## a shorted capacitor of polar (Pca21) Hf0.5Zr0.5O2 (001) between W(110) electrodes, 8 cation planes thick, ordered alloy, bcc W strained to fit the film, abrupt single-domain model, polarization counted from cubic fluorite, with 1/6 O removed for each outermost cation at its top interface, polarized away from the top interface
PBEsol with a finer k-mesh on r2SCAN+rVV10 geometries results
remark: not checked against measurements; includes any change in the interface's reconstruction
energy relative to the stoichiometric interface (O2 reference at 0 K, uncorrected): 4.13 eV per O removed

## Mo/o-Hf0.5Zr0.5O2/Mo stack in short circuit ((001)-oriented Pca2_1 film, (110)-oriented metal), 8 cation planes thick, ordered alloy, bcc Mo strained to fit the film, abrupt single-domain model, polarization counted from cubic fluorite, with 1 O removed for each outermost cation at its top interface, polarized away from the top interface
RPBE on r2SCAN+rVV10 geometries results
remark: not checked against measurements; includes any change in the interface's reconstruction
energy relative to the stoichiometric interface (O2 reference at 0 K, uncorrected): 3.70 eV per O removed

## ferroelectric Pca2_1 Hf0.5Zr0.5O2(001) film sandwiched between Ti-terminated TiN(111) electrodes under short-circuit conditions, 8 cation planes thick, ordered alloy, rock-salt TiN strained to fit the film, abrupt single-domain model, polarization counted from cubic fluorite, with 1 O removed for each outermost cation at its top interface, polarized toward the top interface
LDA on r2SCAN+rVV10 geometries results
remark: not checked against measurements; an energy is sensitive to spin; the reference film became distorted at an interface; includes any change in the interface's reconstruction
energy relative to the stoichiometric interface (O2 reference at 0 K, uncorrected): 5.93 eV per O removed

## Ru/o-Hf0.5Zr0.5O2/Ru stack in short circuit ((111)-oriented Pca2_1 film, (0001)-oriented metal), 6 cation planes thick, ordered alloy, hcp Ru strained to fit the film, abrupt single-domain model, polarization counted from cubic fluorite, with 1/4 O removed for each outermost cation at its top interface, polarized toward the top interface
RPBE on r2SCAN+rVV10 geometries results
remark: not checked against measurements; includes any change in the interface's reconstruction
energy relative to the stoichiometric interface (O2 reference at 0 K, uncorrected): 3.33 eV per O removed

## metal-ferroelectric-metal stack of (001)-oriented Pca2_1 Hf0.5Zr0.5O2 and Si-terminated CoSi2(001) at zero bias, 8 cation planes thick, ordered alloy, fluorite-type CoSi2 strained to fit the film, abrupt single-domain model, polarization counted from cubic fluorite, with 1 O removed for each outermost cation at its top interface, polarized away from the top interface
PBEsol on r2SCAN+rVV10 geometries results
remark: not checked against measurements; the electrode is strained by up to 5.1%; includes any change in the interface's reconstruction
energy relative to the stoichiometric interface (O2 reference at 0 K, uncorrected): 3.71 eV per O removed